DFT results

Task: estimate the MACE-MPA-0 (machine-learned potential) result for Pd1 Pt1 Si2 Ti2 [Pmn2<sub>1</sub>] (remark: without LO-TO splitting).
Answer: highest phonon wavenumber at q = 0 (without LO–TO splitting) 374 cm⁻¹

Q: What does PET-OMAD-S (machine-learned potential) give for Sc3MgGa2 [P4/mmm] (remark: without LO-TO splitting)?
A: The highest phonon wavenumber at q = 0 (without LO–TO splitting) is 259 cm⁻¹.

Q: What does HISS give for YRhIn2 [Cmcm] (remark: without LO-TO splitting)?
A: The highest phonon wavenumber at q = 0 (without LO–TO splitting) is 182 cm⁻¹.

Q: What does HSEsol give for Se1 Si1 Y2 [P4/mmm] (remark: without LO-TO splitting)?
A: The highest phonon wavenumber at q = 0 (without LO–TO splitting) is 291 cm⁻¹.

Q: What does r2SCAN meta-GGA give for Pd2 Ta1 [Immm] (+3.6% biaxial strain in the (001) plane, other dimensions held) (remark: without LO-TO splitting)?
A: The highest phonon wavenumber at q = 0 (without LO–TO splitting) is 186 cm⁻¹.

Q: What does r2SCAN meta-GGA give for Ga1 Li2 Lu1 S4 [I-4] (remark: without LO-TO splitting)?
A: The highest phonon wavenumber at q = 0 (without LO–TO splitting) is 358 cm⁻¹.

Task: estimate the HSE06 hybrid DFT result for Ge2 Ir1 La1 Sn1 [I4mm] (remark: without LO-TO splitting).
Answer: highest phonon wavenumber at q = 0 (without LO–TO splitting) 252 cm⁻¹

Q: What does PET-OMat-S (machine-learned potential) give for As1 Ca1 Ge1 Ru2 [I4mm] (+1% biaxial strain in the (100) plane) (remark: without LO-TO splitting)?
A: The highest phonon wavenumber at q = 0 (without LO–TO splitting) is 275 cm⁻¹.

Task: estimate the PET-OMat-S (machine-learned potential) result for Au4 Sn3 [I4/mmm] (remark: without LO-TO splitting).
Answer: highest phonon wavenumber at q = 0 (without LO–TO splitting) 110 cm⁻¹

Task: estimate the DFT (PBEsol) result for Rh2 Ru1 Zn1 [Cmmm] (remark: without LO-TO splitting).
Answer: highest phonon wavenumber at q = 0 (without LO–TO splitting) 248 cm⁻¹

Task: estimate the PET-OMAD-S (machine-learned potential) result for Ti4PtZn [Cmmm] (remark: without LO-TO splitting).
Answer: highest phonon wavenumber at q = 0 (without LO–TO splitting) 316 cm⁻¹

Task: estimate the PET-OMat-S (machine-learned potential) result for Ga3 Gd1 O6 [R3] (+2.4% uniaxial strain along [0001], other dimensions held) (remark: without LO-TO splitting).
Answer: highest phonon wavenumber at q = 0 (without LO–TO splitting) 610 cm⁻¹

Task: estimate the DFT (PBEsol) result for Hf2 O9 Pb3 Zr1 [P3m1] (remark: without LO-TO splitting).
Answer: highest phonon wavenumber at q = 0 (without LO–TO splitting) 781 cm⁻¹

Task: estimate the MACE-MPA-0 (machine-learned potential) result for In2 Ir1 Mg4 Pd1 [P-6m2] (remark: without LO-TO splitting).
Answer: highest phonon wavenumber at q = 0 (without LO–TO splitting) 287 cm⁻¹

Task: estimate the HSE06 hybrid DFT result for Pd1 V5 [P4/mmm] (remark: without LO-TO splitting).
Answer: highest phonon wavenumber at q = 0 (without LO–TO splitting) 316 cm⁻¹

Q: What does DFT (PBEsol) give for ordered In<sub>0.25</sub>Al<sub>0.75</sub>Sb [Cm] (remark: without LO-TO splitting)?
A: The highest phonon wavenumber at q = 0 (without LO–TO splitting) is 313 cm⁻¹.

Task: estimate the PET-OMAD-S (machine-learned potential) result for CsCl-type TiRu (+2.25% shear strain between [001] and [110]) (remark: without LO-TO splitting).
Answer: highest phonon wavenumber at q = 0 (without LO–TO splitting) 221 cm⁻¹

Q: What does DFT (PBEsol) give for RbCl2F [P4/mmm] (+0.5% uniaxial strain along [100]) (remark: without LO-TO splitting)?
A: The highest phonon wavenumber at q = 0 (without LO–TO splitting) is 442 cm⁻¹.

Task: estimate the PBEsol+D3(BJ) result for SrCaS2 [R-3m] (remark: without LO-TO splitting).
Answer: highest phonon wavenumber at q = 0 (without LO–TO splitting) 266 cm⁻¹

Q: What does r2SCAN meta-GGA give for Ge1 O8 Zr3 [I-42m] (+1% biaxial strain in the (110) plane) (remark: without LO-TO splitting)?
A: The highest phonon wavenumber at q = 0 (without LO–TO splitting) is 759 cm⁻¹.

Q: What does SevenNet-0 (machine-learned potential) give for Ge1 Hf1 O4 [C2/m] (remark: without LO-TO splitting)?
A: The highest phonon wavenumber at q = 0 (without LO–TO splitting) is 894 cm⁻¹.

Task: estimate the DFT (PBEsol) result for Ca3ZnN2O [P4/mmm] (remark: without LO-TO splitting).
Answer: highest phonon wavenumber at q = 0 (without LO–TO splitting) 689 cm⁻¹

Q: What does DFT-LDA give for Bi1 Co1 [P6<sub>3</sub>/mmc] (on the lattice of CoSb) (remark: without LO-TO splitting)?
A: The highest phonon wavenumber at q = 0 (without LO–TO splitting) is 302 cm⁻¹.

Q: What does MACE-MPA-0 (machine-learned potential) give for ordered NbGa<sub>0.5</sub>Al<sub>1.5</sub> [R-3m] (at 6 GPa) (remark: without LO-TO splitting)?
A: The highest phonon wavenumber at q = 0 (without LO–TO splitting) is 567 cm⁻¹.

Task: estimate the r2SCAN+D3(BJ) result for I3 Te1 [Cm] (remark: without LO-TO splitting).
Answer: highest phonon wavenumber at q = 0 (without LO–TO splitting) 179 cm⁻¹

Q: What does DFT (PBEsol) give for Al2 As3 B1 [P3m1] (at 4.5 GPa) (remark: without LO-TO splitting)?
A: The highest phonon wavenumber at q = 0 (without LO–TO splitting) is 651 cm⁻¹.

Task: estimate the r2SCAN meta-GGA result for Al2 Bi1 Sb1 Sc2 [I4mm] (remark: without LO-TO splitting).
Answer: highest phonon wavenumber at q = 0 (without LO–TO splitting) 312 cm⁻¹

Q: What does PET-OMat-S (machine-learned potential) give for Y2TeS [R3m] (remark: without LO-TO splitting)?
A: The highest phonon wavenumber at q = 0 (without LO–TO splitting) is 293 cm⁻¹.

Task: estimate the PET-MAD-S 1.6 (machine-learned potential) result for ordered CdS<sub>0.2</sub>Se<sub>0.6</sub>Te<sub>0.2</sub> [R3m] (-2.4% uniaxial strain along [11-20]) (remark: without LO-TO splitting).
Answer: highest phonon wavenumber at q = 0 (without LO–TO splitting) 274 cm⁻¹

Q: What does DFT (PBEsol) give for N2 Sc1 Y1 [P4mm] (remark: without LO-TO splitting)?
A: The highest phonon wavenumber at q = 0 (without LO–TO splitting) is 633 cm⁻¹.

Q: What does DFT (PBEsol) give for Cd1 Hg3 S6 Zn2 [P3m1] (remark: without LO-TO splitting)?
A: The highest phonon wavenumber at q = 0 (without LO–TO splitting) is 328 cm⁻¹.

Task: estimate the SevenNet-l3i5 (machine-learned potential) result for Be1 Mn4 Se2 Te3 [Cm] (remark: not the ground state; without LO-TO splitting).
Answer: highest phonon wavenumber at q = 0 (without LO–TO splitting) 392 cm⁻¹